{"formula": "orthorhombic InNbTeO5(TeO3)", "sg": "Pca2_1", "case": "neutral oxygen vacancy (V_O), 4a site (0.19, 0.16, 0.99), O-rich conditions", "xc": "r2SCAN", "formation energy without structural relaxation [eV]": 4.32, "change in total magnetization [μB]": 0.0}
{"formula": "triclinic Na2Cu2Si4O11(01-1) surface", "sg": "P-1", "case": "outermost layer Cu, subsurface NaO", "xc": "r2SCAN", "Cu magnetic moment (topmost sites, within atomic spheres) [μB]": 0.60}
{"formula": "marcasite lithium superoxide(101) surface", "case": "outermost layer O, subsurface Li, from the bulk band edges", "xc": "HSE06", "ionisation energy [eV]": 6.09}
{"formula": "tetragonal BeZnSn2As4", "sg": "I-4", "case": "lithium incorporated on the zinc sublattice (Li_Zn), in the growth limit that most favours this defect", "xc": "r2SCAN with HSE06 band edges", "E_f(q = 0, EF = E_VBM) [eV]": 0.79, "E_f(q = -1, EF = E_VBM) [eV]": 0.81}
{"formula": "rhombohedral GaAlO2(01-12) surface", "sg": "R-3m", "case": "outermost layer O, subsurface GaAl", "xc": "r2SCAN", "outward relaxation of surface O atoms relative to the slab center [Å]": 0.06}
{"formula": "orthorhombic yttrium tungstate", "xc": "r2SCAN", "distance to the convex hull [meV per atom]": 17, "cohesive energy per atom [eV atom⁻¹]": 6.74, "mass per unit volume [g cm⁻³]": 4.27, "spin-orbit-corrected formation energy per atom [eV atom⁻¹]": -2.840, "experiment": "density 4.4 g/cm³, formation enthalpy -4740 kJ/mol, or -2.89 eV/atom"}
{"formula": "SrRh0.5Ir1.5", "sg": "Fd-3m", "case": "random alloy", "xc": "r2SCAN", "average Rh–Rh nearest-neighbor distance [Å]": 2.74, "⟨dNN(Rh–Ir)⟩ [Å]": 2.75, "average Ir–Ir nearest-neighbor distance [Å]": 2.71}
{"formula": "monoclinic Ni5O4(AsO4)2(110) surface", "sg": "C2/m", "case": "outermost layer O, subsurface O", "xc": "r2SCAN", "Ni magnetic moment (topmost sites, within atomic spheres) [μB]": 0.77}
{"formula": "ThPt2Si2", "sg": "P4/nmm", "xc": "r2SCAN", "N(EF) including spin-orbit coupling [per eV per atom]": 0.32}
{"formula": "rutile tin dioxide", "sg": "P4_2/mnm", "case": "gallium incorporated on the tin sublattice (Ga_Sn)", "xc": "HSE06", "remark": "further charges may be stable", "free-to-bound emission linewidth at room temperature (electron capture in charge state 0) [eV]": 0.69}
{"formula": "YCuSe2", "sg": "C2/m", "xc": "r2SCAN with HSE06 band edges", "p-type doping limit above the VBM [eV]": 0.24, "n-type doping limit below the CBM [eV]": 1.12}
{"formula": "tetragonal PrRh2P2(100) surface", "sg": "P4/nmm", "case": "outermost layer PrRh2P2, subsurface PrRh2P2", "xc": "r2SCAN", "work function [eV]": 3.97}